Formula & Space group & Theory & Result \\
\hline
LaRu$_{2}$Zn$_{3}$ & P6/mmm & DFT-r2SCAN & field gradient Vzz (La) 13.1 ×10²¹ V/m²; field gradient's asymmetry (La) 0.00; quadrupole coupling size (La) 65.2 MHz; highest NQR line (La) 14.0 MHz; field gradient Vzz (Ru) -5.37 ×10²¹ V/m²; field gradient's asymmetry (Ru) 0.00 \\
MnUTe$_{3}$ & Cmcm & r2SCAN+rVV10 & field gradient Vzz (Mn) -2.68 ×10²¹ V/m²; field gradient's asymmetry (Mn) 0.14; quadrupole coupling size (Mn) 21.4 MHz; highest NQR line (Mn) 6.40 MHz \\
manganese disulfate (Mn(SO$_{4}$)$_{2}$) & C2/m & r2SCAN+U+rVV10 & field gradient Vzz (Mn) -1.91 ×10²¹ V/m²; field gradient's asymmetry (Mn) 0.24; quadrupole coupling size (Mn) 15.3 MHz; highest NQR line (Mn) 4.53 MHz; field gradient Vzz (S) -5.16 ×10²¹ V/m²; field gradient's asymmetry (S) 0.00 \\
Zr$_{2}$FeAs & P2$_{1}$/m & DFT-r2SCAN & field gradient Vzz (Fe) 4.27 ×10²¹ V/m²; field gradient's asymmetry (Fe) 0.64; field gradient Vzz (As) -1.25 ×10²¹ V/m²; field gradient's asymmetry (As) 0.88; quadrupole coupling size (As) 9.43 MHz; highest NQR line (As) 5.29 MHz \\
YCoIn$_{4}$Ga & P4/mmm & DFT-r2SCAN & field gradient Vzz (In) 19.1 ×10²¹ V/m²; field gradient's asymmetry (In) 0.56; quadrupole coupling size (In) 357 MHz; highest NQR line (In) 58.0 MHz; field gradient Vzz (Ga) 5.90 ×10²¹ V/m²; field gradient's asymmetry (Ga) 0.00 \\
NiNb$_{3}$S$_{6}$ & P6$_{3}$22 & DFT-r2SCAN & field gradient Vzz (Ni) -1.04 ×10²¹ V/m²; field gradient's asymmetry (Ni) 0.17; quadrupole coupling size (Ni) 4.07 MHz; highest NQR line (Ni) 2.04 MHz; field gradient Vzz (S) 4.21 ×10²¹ V/m²; field gradient's asymmetry (S) 0.42 \\
Pd$_{3}$ZnSb$_{8}$ & R$\bar{3}$ & DFT-r2SCAN & field gradient Vzz (Pd) -1.91 ×10²¹ V/m²; field gradient's asymmetry (Pd) 0.17; quadrupole coupling size (Pd) 30.5 MHz; highest NQR line (Pd) 9.10 MHz \\
TiS2 & I4/m & DFT-r2SCAN & field gradient Vzz (Ti) 2.23 ×10²¹ V/m²; field gradient's asymmetry (Ti) 0.89; quadrupole coupling size (Ti) 13.3 MHz; highest NQR line (Ti) 2.61 MHz \\
PbTaS$_{2}$ & P6$_{3}$/mmc & DFT-r2SCAN & field gradient Vzz (Pb) 44.4 ×10²¹ V/m²; field gradient's asymmetry (Pb) 0.00; field gradient Vzz (Ta) -9.86 ×10²¹ V/m²; field gradient's asymmetry (Ta) 0.00; quadrupole coupling size (Ta) 756 MHz; highest NQR line (Ta) 162 MHz \\
EuAg2Al3 & P6/mmm & DFT-r2SCAN & field gradient Vzz (Eu) 6.94 ×10²¹ V/m²; field gradient's asymmetry (Eu) 0.00; quadrupole coupling size (Eu) 151 MHz; highest NQR line (Eu) 45.4 MHz; field gradient Vzz (Ag) -4.51 ×10²¹ V/m²; field gradient's asymmetry (Ag) 0.00 \\
TbNiGe & Pnma & DFT-r2SCAN & field gradient Vzz (Ni) 3.07 ×10²¹ V/m²; field gradient's asymmetry (Ni) 0.82; quadrupole coupling size (Ni) 12.0 MHz; highest NQR line (Ni) 6.66 MHz; field gradient Vzz (Ge) 6.41 ×10²¹ V/m²; field gradient's asymmetry (Ge) 0.25 \\
CaAgInF$_{6}$ & P4$_{2}$nm & DFT-r2SCAN & field gradient Vzz (Ag) 3.66 ×10²¹ V/m²; field gradient's asymmetry (Ag) 0.96; field gradient Vzz (Ca) 1.69 ×10²¹ V/m²; field gradient's asymmetry (Ca) 0.07; quadrupole coupling size (Ca) 1.66 MHz; highest NQR line (Ca) 0.356 MHz \\